Simulation summary

Q: What does vdW-DF3-opt2 give for monoclinic Nb10CoRh (C2/m) (remark: doubtful: it includes the strain energy of another functional's geometry)?
A: The energy of mixing from Nb5Rh and Nb5Co in the Cmmm structure is 3.350 meV/atom.